Simulation summary

Compound & Space group & System & Theory & Remark & Result & measured \\
\hline
ZnCu2GeTeSe3 & Cm & - & PET-OMat-S+D3(BJ) (machine-learned potential) & without LO-TO splitting & highest optical phonon frequency at Γ 253 cm^-1 & - \\
KLiMgS2 & I-4m2 & - & r2SCAN meta-GGA & - & hole effective mass m_h* harmonically averaged over directions 1.183 m_0 & - \\
Si-III & - & pressure: 8 GPa & r2SCAN meta-GGA & doubtful: differences from other cells or methods may come from unequal k-meshes, smearings or other settings; without LO-TO splitting & highest optical phonon frequency at Γ 511 cm^-1 & Si (diamond, Fd-3m) at ambient pressure: highest zone-centre phonon 519.5 cm⁻¹ (Raman) \\
Ta2Ti3Mn & R-3m & - & HSE06 hybrid DFT & - & K_0 171 GPa & - \\
Mg6Hf2ZrIn3 & C2/m & - & DFT-LDA & - & DOS within ~0.4 eV of E_F 0.461 states/eV per atom & - \\
Ba2BeN2 & I4/mmm & uniaxial strain ∥ [100]: +1.5% & r2SCAN meta-GGA & doubtful & total (electronic + ionic) dielectric constant 37.4 & - \\
Sr3PtO4 & I4/mmm & - & HSE06 hybrid DFT & doubtful: two programs disagree under PBEsol & formation enthalpy -2.22 eV atom⁻¹ & - \\
B4PAs2Sb & R3m & - & SevenNet-l3i5 (machine-learned potential) & - & formation enthalpy 0.01 eV atom⁻¹ & - \\